DFT results

According to r²SCAN+rVV10, a (103)-oriented CaSiAs2 surface [#122] has a specific surface energy of 0.82 J/m^2. At the r²SCAN level, the (110) surface of Zr3Ta2Ga3C [P4/mmm] shows a specific surface energy of 1.48 J/m^2. According to r²SCAN+U, a (110)-oriented trirutile-type Ta2NiO6 surface has a specific surface energy of 1.09 J/m^2. According to r²SCAN, a (211)-oriented Co2FeTi surface [#123] has a specific surface energy of 2.57 J/m^2. According to r²SCAN, a (110)-oriented Mo7Hf surface [#229] has a specific surface energy of 2.84 J/m^2. At the r²SCAN level, a (100)-oriented Ru4Sr3O12 surface [#139] shows a specific surface energy of 1.08 J/m^2. According to r²SCAN, a (103)-oriented Pd4Mg3Si surface [#123] has a specific surface energy of 1.16 J/m^2. According to GGA-PBEsol, a (001)-oriented ordered Zr0.2Ti0.8N surface [#87] has a specific surface energy of 1.44 J/m^2. At the r²SCAN+rVV10 level, a (10-12)-oriented WTl2O4 surface [#164] shows a specific surface energy of 0.31 J/m^2. At the r²SCAN level, a (101)-oriented In2Mg13PbAg4Te20 surface [#82] (remark: may be polar) shows a specific surface energy of 0.41 J/m^2. At the r²SCAN level, a (011)-oriented ReTa2RhBi12O28 surface [#1] shows a specific surface energy of 0.53 J/m^2. At the r²SCAN level, a (0001)-oriented Nb3HC2O surface [#164] shows a specific surface energy of 0.04 J/m^2.